Simulation summary

r2SCAN+U predicts that hexagonal RaCoO3 [P63/mmc] has a field gradient Vzz (Ra) of 26.1 ×10²¹ V/m², a field gradient's asymmetry (Ra) of 0.24, a field gradient Vzz (Co) of -12.5 ×10²¹ V/m², a field gradient's asymmetry (Co) of 1, a quadrupole coupling size (Co) of 127 MHz and a highest NQR line (Co) of 24.3 MHz.

r2SCAN gives tetragonal LaAg12 [I4/mmm] a field gradient Vzz (La) of -0.65 ×10²¹ V/m², a field gradient's asymmetry (La) of 0.00, a quadrupole coupling size (La) of 3.24 MHz and a highest NQR line (La) of 0.695 MHz.

r2SCAN gives monoclinic NaTlS3 [Cm] a r2SCAN gap without the coupling of 1.36 eV.

r2SCAN gives Ca8Pd2Pt [Cm] a plasma frequency of 2.56 eV, a rms Fermi velocity of 4.21 ×10⁵ m/s, a resistivity times mean free path of 33.2 ×10⁻¹⁶ Ω m², a lowest plasma frequency of 2.32 eV, a highest plasma frequency of 2.76 eV and a resistivity times mean free path along best axis of 27.5 ×10⁻¹⁶ Ω m².

r2SCAN gives hexagonal Zr6FeIn2 [P-62m] a states at the Fermi level of 0.78 per eV per atom.

r2SCAN+rVV10 gives Ba8AuSb5 [I-4] a bulk modulus of 29 GPa.

r2SCAN gives orthorhombic LaPdZn2Ga [Imm2] an interband ε2 (3 eV) of 6.9 and an interband ε2 (5 eV) of 7.5.

r2SCAN+rVV10 gives monoclinic K2YSbTe4 [P2/m] a hole mass (along a) of 0.46 m_e, a hole mass (along b) of 1.0 m_e and a hole mass (normal to the ab plane) of 9.4 m_e.